HSE06 predicts that BaMo2TeO9 in P21 has a calculated least direct gap of 4.17 eV, a calculated band gap with spin-orbit coupling of 4.07 eV and a calculated least direct gap with spin-orbit coupling of 4.14 eV. HSE06 predicts that rhombohedral Ca3Ni3PdO8 (calcium nickel palladium oxide) in R-3m, #166 has a calculated least direct gap of 3.23 eV. HSE06 predicts that tavorite-type Fe(SO4)(OH) has a calculated least direct gap of 3.86 eV. HSE06 predicts that Tl3TaSe2S2 in Fmm2 has a calculated least direct gap of 2.55 eV, a calculated band gap with spin-orbit coupling of 2.11 eV and a calculated least direct gap with spin-orbit coupling of 2.28 eV. r2SCAN+rVV10 gives orthorhombic Rb2CePd3S6 (rubidium cerium palladium sulfide) in Fmmm, #69 a calculated least direct gap of 0.96 eV. HSE06 predicts that triclinic VN3S2Cl2 in P-1, #2 has a calculated least direct gap of 1.68 eV and a calculated band gap with spin-orbit coupling of 1.57 eV. HSE06 predicts that rhombohedral Na3Li3MnBr8 (sodium lithium manganese bromide) in R-3m, #166 has a calculated least direct gap of 4.98 eV. HSE06 gives orthorhombic Tl2(HF2)F in Immm, #71 a calculated least direct gap of 4.25 eV, a calculated band gap with spin-orbit coupling of 3.80 eV and a calculated least direct gap with spin-orbit coupling of 4.08 eV. r2SCAN+U predicts that triclinic Ca5Co3Si4O16 in P-1, #2 has a calculated least direct gap of 3.64 eV. HSE06 predicts that orthorhombic ordered Mg0.5Zn0.5Te in Pmc21, #26 has a calculated least direct gap of 2.59 eV, a calculated band gap with spin-orbit coupling of 2.31 eV and a calculated least direct gap with spin-orbit coupling of 2.31 eV. r2SCAN+rVV10 gives monoclinic FrZnBr3 (francium zinc bromide) in C2/m, #12 a calculated least direct gap of 4.15 eV, a calculated band gap with spin-orbit coupling of 4.02 eV and a calculated least direct gap with spin-orbit coupling of 4.02 eV. HSE06 predicts that farringtonite Mg3(PO4)2 in P21/c, #14 has a calculated least direct gap of 7.16 eV and a calculated band gap with spin-orbit coupling of 7.13 eV. r²SCAN predicts that trigonal RbY(SeO4)2 in P-3, #147 has a calculated least direct gap of 4.93 eV. GW (G0W0@r2SCAN) gives monoclinic InGaSnO5 (indium gallium tin oxide) in P2/m, #10 a calculated least direct gap of 3.82 eV, a quasiparticle weight at valence top of 0.77, a quasiparticle weight at conduction bottom of 0.84, a calculated band gap with spin-orbit coupling of 3.81 eV and a calculated least direct gap with spin-orbit coupling of 3.82 eV. HSE06 predicts that orthorhombic Rb2Bi(IO3)5 in Aem2, #39 has a calculated least direct gap of 4.31 eV, a calculated band gap with spin-orbit coupling of 3.93 eV and a calculated least direct gap with spin-orbit coupling of 3.95 eV. HSE06 predicts that trigonal CaLaAgF6 (calcium lanthanum silver fluoride) in P3, #143 has a calculated least direct gap of 5.65 eV, a calculated band gap with spin-orbit coupling of 5.34 eV and a calculated least direct gap with spin-orbit coupling of 5.50 eV. HSE06 predicts that monoclinic NpSn2Cl8 (neptunium tin chloride) in C2/m, #12 has a calculated least direct gap of 2.62 eV. HSE06 predicts that trigonal ZnIrF6 (zinc iridium fluoride) in P-31c, #163 has a calculated least direct gap of 2.14 eV. HSE06 gives orthorhombic CuHgPtO4 (copper mercury platinum oxide) in Imma, #74 a calculated least direct gap of 2.07 eV and a calculated band gap with spin-orbit coupling of 1.87 eV. HSE06 predicts that triclinic C22H28N2NiO10 in P-1, #2 has a calculated least direct gap of 3.56 eV. HSE06 predicts that trigonal HfSeS in P3m1, #156 has a calculated least direct gap of 2.45 eV, a calculated band gap with spin-orbit coupling of 1.28 eV and a calculated least direct gap with spin-orbit coupling of 2.25 eV. HSE06 predicts that C30H26F8N4O2 in P-1 has a calculated least direct gap of 4.19 eV and a calculated band gap with spin-orbit coupling of 4.17 eV. HSE06 gives RbK2AgBr4 in Cmcm a calculated least direct gap of 4.22 eV and a calculated band gap with spin-orbit coupling of 4.16 eV. HSE06 gives monoclinic KSeH in P21/m, #11 a calculated least direct gap of 3.80 eV, a calculated band gap with spin-orbit coupling of 3.68 eV and a calculated least direct gap with spin-orbit coupling of 3.68 eV. HSE06 predicts that cubic intermetallic Na10SrSn12 in I-43m, #217 has a calculated least direct gap of 1.04 eV, a calculated band gap with spin-orbit coupling of 1.00 eV and a calculated least direct gap with spin-orbit coupling of 1.03 eV. HSE06 predicts that Mn3VO8 in Cmc21 has a calculated least direct gap of 2.29 eV. HSE06 predicts that monoclinic CsNaCoCl4 (cesium sodium cobalt chloride) in P21/m, #11 has a calculated least direct gap of 4.71 eV. HSE06 predicts that tetragonal NaAg2PSe4 in I-42m, #121 has a calculated least direct gap of 1.84 eV and a calculated band gap with spin-orbit coupling of 1.40 eV. HSE06 gives trigonal ordered Rb0.5K1.5NaBi in P3m1, #156 a calculated least direct gap of 0.41 eV and a calculated band gap with spin-orbit coupling of 0.00 eV. r2SCAN+rVV10 predicts that monoclinic K2SrMgCl6 (potassium strontium magnesium chloride) in P21/c, #14 has a calculated least direct gap of 6.17 eV. r2SCAN+rVV10 gives monoclinic TlSnBr2F in P21/m, #11 a calculated least direct gap of 2.93 eV and a calculated band gap with spin-orbit coupling of 2.70 eV. HSE06 predicts that orthorhombic SrAgScTe3 (strontium silver scandium telluride) in Pnma, #62 has a calculated least direct gap of 1.14 eV, a calculated band gap with spin-orbit coupling of 0.95 eV and a calculated least direct gap with spin-orbit coupling of 0.95 eV.